DFT results

cation-anion co-doped HfO2 (Y on 6.25% of metal sites, F on 3.12% of anion sites) in the antipolar orthorhombic Pbca phase, stress-free, one quasi-random Hf30Y2O62F2 cell; GGA-PBEsol (remark: not checked against measurements); theoretical E_gap (counting any defect levels) 4.25 eV
gas-phase DEA reaction SiCl(NH2) + e⁻ → Si(NH2) + Cl⁻; r2SCAN-D4//ωB97X-D3(BJ) (remark: not checked against measurements); thermodynamic threshold (T = 0 K) 0.90 eV
rutile SnO2, point defect Sb_Sn, with the pure elements as reservoirs; r2SCAN with HSE06 band edges (remark: not checked against measurements); defect formation energy with E_F halfway between the VBM and CBM -0.24 eV; most stable charge state with the Fermi level at midgap 1 e
AlTa3C2 [P63/mmc], r2SCAN structure; LAK + Boltzmann transport with a constant mean free path (remark: the same calculation in r2SCAN missed its lab check); ordinary R_H at 295 K (H ∥ a, low-field limit, negative if electron-like) 9.22 ×10⁻¹⁰ m³/C; initial slope dρ_H/dB of the ordinary Hall resistivity at 295 K for B ∥ c (negative if electron-like) -52.2 ×10⁻¹⁰ m³/C; orientationally averaged weak-field ordinary Hall coefficient at 295 K -11.2 ×10⁻¹⁰ m³/C
amorphous indium gallium zinc oxide with an atomic ratio of In:Ga:Zn = 4:1:1, In atom (bonded to 6 O; 3.87 Å from the defect) at an O vacancy (charge +2; the missing O was bonded to 2 In and 2 Zn; nearest metals In at 2.0 Å, Zn at 2.4 Å, In at 2.7 Å, Zn at 2.8 Å and In at 3.4 Å); r²SCAN (remark: not checked against measurements; a learned potential made the glass; includes a lasting rearrangement of the glass; without the cell's charged background, about 0.2 eV higher per unit of positive charge; with the core hole its sign may differ); In 1s BE shift (initial state only) vs. mean In BE of the defect-free film -0.41 eV; change in the atom's initial-state In 1s binding energy on introducing the defect 0.02 eV
free pair of neutral germanium atoms, lowest electronic state found, spin-unrestricted; scalar-relativistic MP2 (remark: unlike r2SCAN's); difference between the numbers of majority- and minority-spin electrons at 1.8 Å 0.00
IrAl [Pm-3m], Ir vacancy; PBEsol + dilute-defect thermodynamics (remark: the same calculation in r2SCAN missed its lab check on diffusion in compounds; pairs of vacancies form at almost no cost in this crystal); apparent defect formation energy at 300 °C, stoichiometric composition 0.12 eV; effective formation energy at 300 °C with 0.2 at.% excess Al 0.01 eV; effective formation energy at 300 °C with 0.2 at.% excess Ir 0.23 eV
dissociation of adsorbed CH3C(CH2)NC(CH3)NC(CH2)CH2 into adsorbed CH3C(CH)NC(CH3)NC(CH2)CH2 and H on Cu(111); optB88-vdW//rev-vdW-DF2 (remark: the same calculation in rev-vdW-DF2 missed its lab check); barrier height from the adsorbed reactant to the transition state 1.25 eV
precursor complex for gas-phase conversion of C6H5NH2 and SiCl(OSiH3)3 into HCl and Si(OSiH3)3(NHC6H5), singlet; second reactant: a molecular model of a chloride; surface modeled: silica; ωB97X-D3(BJ); scissile H–N bond distance 1.01 angstrom; Mayer bond order (MBO) of the H–N bond cleaved during the reaction 0.96; scissile Si–Cl bond distance 2.05 angstrom; Mayer bond order (MBO) of the Si–Cl bond cleaved during the reaction 1.14; r_H–Cl (bond formed during the reaction) 2.73 angstrom; H-Cl Mayer bond order (bond formed by the reaction) 0.03
an O vacancy holding one H in amorphous In-Ga-Zn oxide (In:Ga:Zn = 3:1:1), charge 0, with H bonded to Zn at 1.74 Å, In at 1.93 Å, and 2.46 Å from the nearest O; r²SCAN (remark: a learned potential made the glass); Q_B(H) -0.40 e
bare TiN(100), reaction [C6H6N]* + Zr(NMe2)4 → NMe2* + [C6H6N]Zr(NMe2)3* (Zr(NMe2)4 = tetrakis(dimethylamido)zirconium) at a full inhibitor layer of aniline (bound by aniline → C6H6N* + ½ H2; 4.5 per nm²), less one molecule per cell,, 1.78 nm² cell; optB88-vdW//r2SCAN+rVV10 (remark: not checked against measurements; an unconfirmed saddle); E_TS relative to the separated reactants 0.59 eV; activation energy from the adsorbed state 1.58 eV
alpha-quartz SiO2 [P3221], P on Si's site, net spin 1 μB at charge 0 and 0 μB at charge -1, in a metastable form at charge 0; HISS (remark: one charge is never the lowest (negative U); this method missed its lab check); acceptor ionization energy (−1/0) 6.18 eV; (−1/0) thermodynamic transition level below the conduction band edge 2.79 eV